Simulation summary

At the HSE06 level, the (001) surface of PdNi4Cu4 (I4/mmm) (7.1 Å film) (remark: doubtful) shows a spin polarisation near the Fermi level of 1.73 %.
According to r²SCAN, Heusler HfCo2Sn (Fm-3m, cubic) (remark: doubtful) has a spin polarisation near the Fermi level of 70.12 %.
At the r²SCAN level, the neutral vanadium vacancy in tetragonal vanadium monoxide (P4/nmm, tetragonal) (periodic cell with 32 atoms) (remark: doubtful) shows a spin polarisation near the Fermi level of 80.55 %, a net spin magnetic moment per cell of 11 Bohr magnetons and a maximum spin magnetic moment on a single atom of 2.017 Bohr magnetons.
At the r²SCAN level, a (11-20)-oriented rhombohedral RuNiCu2 surface (R3m, rhombohedral) (6.4 Å thin film) shows a spin polarisation near the Fermi level of -14.80 % and a maximum spin magnetic moment on a single atom of 1.208 Bohr magnetons.
At the LDA level, a Co dopant on a Ti site in α-TiAu (1-in-16 replacement) (remark: doubtful: the result may owe much to the strain of another method's geometry) shows a spin polarisation near the Fermi level of 0.69 %, a net spin magnetic moment per cell of 1.468 Bohr magnetons and a maximum spin magnetic moment on a single atom of 1.093 Bohr magnetons.
According to r²SCAN, cubic Ta2CrFe (Pm-3m, cubic) (remark: doubtful: the run may have ended in a false, metastable or unconverged electronic or spin state) has a spin polarisation near the Fermi level of 8.06 % and a maximum spin magnetic moment on a single atom of 1.522 Bohr magnetons.
At the HSE12s level, trigonal Co3Ni5Cu2 (P3m1, trigonal) (remark: doubtful: the cells may be in different spin or electronic states, so their differences needn't come from the stated change) shows a spin polarisation near the Fermi level of -31.76 %.
At the r²SCAN+rVV10 level, the (100) surface of Hf2TiCrN4 (I-4m2) (6.6 Å film) (remark: doubtful) shows a spin polarisation near the Fermi level of -20.83 %.